DFT results

Formula; Symmetry; Case; Functional; Calculated band gap [eV]
InAl2SbAs2; Imm2, no. 44; (1 0 0) surface plane, film 10.5 angstroms in thickness; r2SCAN+rVV10; 0.86
BaSO3; P2_1/m, no. 11; -; HSE06@PBE; 5.81